First-principles data

At the r2SCAN level, the (110) surface of HfSnS3Se (space group Imm2) (5.2 Å film) shows an E$_{vac}$ − E$_{VBM}$ of 6.08 eV. According to HSE06, In$_{2}$B$_{2}$PAs$_{3}$(010) (space group Cm, #8) (7.5 Å thick film) has an E$_{vac}$ − E$_{VBM}$ of 4.67 eV. According to HSE06, europium trifluoride(010) (space group Pnma, #62) (10.5 Å thick film) (remark: doubtful) has an E$_{vac}$ − E$_{VBM}$ of 10.40 eV. According to SCAN, the (010) surface of AcLaS4 (space group Cm) (10.3 Å film) has an E$_{vac}$ − E$_{VBM}$ of 4.92 eV. At the r2SCAN level, AcBr$_{2}$I(100) (space group Cmcm, #63) (9.6 Å thick film) shows an E$_{vac}$ − E$_{VBM}$ of 6.18 eV. At the PBEsol level, Cd$_{4}$MgSe$_{2}$Te$_{3}$(11$\bar{2}$0) (space group R3m, #160) (8.9 Å thick film) shows an E$_{vac}$ − E$_{VBM}$ of 5.55 eV. According to r2SCAN, clinopyroxene FeCaGe$_{2}$O$_{6}$(001) (10.4 Å thick film) has an E$_{vac}$ − E$_{VBM}$ of 3.34 eV. At the optPBE-vdW level, Ag$_{2}$GeSbS$_{4}$(110) (space group Pmn2$_{1}$, #31) (10.3 Å thick film) shows an E$_{vac}$ − E$_{VBM}$ of 5.11 eV. At the mBEEF level, Al$_{4}$CdSb$_{4}$S(11$\bar{2}$0) (space group R3m, #160) (4.3 Å thick film) shows an E$_{vac}$ − E$_{VBM}$ of 5.68 eV. At the LDA level, InScN$_{2}$(010) (space group Pmc2$_{1}$, #26) (18.3 Å thick film) shows an E$_{vac}$ − E$_{VBM}$ of 5.57 eV. At the LDA level, HgRb$_{2}$GeSe$_{4}$(001) (space group I$\bar{4}$2m, #121) (6.9 Å thick film) shows an E$_{vac}$ − E$_{VBM}$ of 5.51 eV. At the HSE06@PBE level, wurtzite cadmium(II) selenide(10$\bar{1}$0) (space group P6$_{3}$mc, #186) (11.2 Å thick film) shows an E$_{vac}$ − E$_{VBM}$ of 6.24 eV. As measured, CdSe (wurtzite, P63mc) has an ionisation energy of 6.62 eV (photothreshold). At the LDA level, tetragonal rutile stannic oxide(101) (8.0 Å thick film) shows an E$_{vac}$ − E$_{VBM}$ of 7.28 eV. Experimentally, SnO2 (P42/mnm) has an ionisation energy of 7.9 eV. At the r²SCAN+rVV10 level, ZnMgSe$_{2}$(010) (space group Pna2$_{1}$, #33) (8.2 Å thick film) shows an E$_{vac}$ − E$_{VBM}$ of 6.36 eV. According to r2SCAN, BiLaO$_{3}$(100) (space group Pnma, #62) (9.7 Å thick film) has an E$_{vac}$ − E$_{VBM}$ of 5.49 eV. According to r2SCAN, the (010) surface of Al2NP (space group Cm) (5.2 Å film) has an E$_{vac}$ − E$_{VBM}$ of 5.49 eV.